HISS predicts that L12 Ni3Sn (under uniaxial strain of +1.6% in the [001] direction) has a lowest zone-center optical phonon frequency (negative if imaginary) of 141.6 cm⁻¹.

GGA-PBEsol gives Zn2Sc3InO8 [R-3m] (at the lattice parameters of Zn2Al3InO8) a lowest zone-center optical phonon frequency (negative if imaginary) of -60.36 cm⁻¹, a mean electronic dielectric constant ε_∞ of 4.550, a directionally averaged long-wavelength refractive index of 2.133 and a linear birefringence (e-ray index minus o-ray index) of 0.031.